Computed values

At the hybrid DFT (HSE06) level, tetragonal YInAs₂O₈ (I4̄m2, tetragonal) shows a calculated band gap of 4.50 eV.

According to hybrid DFT (HSE06), orthorhombic HfCuAgSe₃ (Cmcm, orthorhombic) has a calculated band gap of 1.03 eV.

According to hybrid DFT (HSE06), tetragonal Hg₃Rb₄F₁₀ (I4/mmm, tetragonal) has a calculated band gap of 2.70 eV.

At the hybrid DFT (HSE06) level, orthorhombic AuFr₃Cl₂ (Immm, orthorhombic) shows a calculated band gap of 3.41 eV.

According to hybrid DFT (HSE06), rhombohedral Pd₂FrS₃ (R3̄m, rhombohedral) has a calculated band gap of 1.81 eV.

At the hybrid DFT (HSE06) level, monoclinic VCeF₆ (C2/m, monoclinic) shows a calculated band gap of 2.94 eV.

At the r²SCAN+U level, monoclinic NpZnPb₂O₆ (P2₁/c, monoclinic) shows a calculated band gap of 2.14 eV.

According to hybrid DFT (HSE06), MgTa2Rh3Sb3 (Cc) has a calculated band gap of 1.54 eV.

According to hybrid DFT (HSE06), rhombohedral Np₃CeCs₂O₁₂ (R3̄m, rhombohedral) has a calculated band gap of 3.35 eV.

At the DFT (r2SCAN) level, tetragonal Ga₂Ni₂YB (P4/mmm, tetragonal) shows a calculated band gap of 0.00 eV.

According to DFT (r2SCAN), TaCoRuRh (Pmmm) has a calculated band gap of 0.00 eV.

At the r²SCAN+U level, tetragonal FeCdCaF₆ (P4₂nm, tetragonal) shows a calculated band gap of 2.01 eV.

At the hybrid DFT (HSE06) level, orthorhombic NpAuCsS₃ (Cmcm, orthorhombic) shows a calculated band gap of 1.87 eV.

According to r²SCAN+rVV10, monoclinic USc₂K₂Te₆ (C2/m, monoclinic) has a calculated band gap of 0.58 eV.

According to hybrid DFT (HSE06), orthorhombic CdMg₂SeS₂ (Cmc2₁, orthorhombic) has a calculated band gap of 3.44 eV.

According to hybrid DFT (HSE06), monoclinic TiLa₂CaO₆ (P2₁/c, monoclinic) has a calculated band gap of 4.98 eV.

According to hybrid DFT (HSE06), monoclinic Cs₂SiSe₂S (C2/m, monoclinic) has a calculated band gap of 3.61 eV.

According to hybrid DFT (HSE06), orthorhombic InZnSr₂O₅ (Cmc2₁, orthorhombic) has a calculated band gap of 1.69 eV.

At the hybrid DFT (HSE06) level, monoclinic Pu₂ScBr₆ (C2/m, monoclinic) shows a calculated band gap of 0.87 eV.

At the r²SCAN+rVV10 level, triclinic V₂HgO₂F₈ (P1̄, triclinic) shows a calculated band gap of 3.33 eV.

At the hybrid DFT (HSE06) level, AgPbSF (P4/nmm) shows a calculated band gap of 2.18 eV.

At the hybrid DFT (HSE06) level, monoclinic C₁₂H₁₅ClO₃S (C2, monoclinic) shows a calculated band gap of 4.60 eV.

According to hybrid DFT (HSE06), trigonal WRbAsO₆ (P312, trigonal) has a calculated band gap of 3.39 eV.

According to hybrid DFT (HSE06), Rb2POF5 (I4mm) has a calculated band gap of 6.70 eV.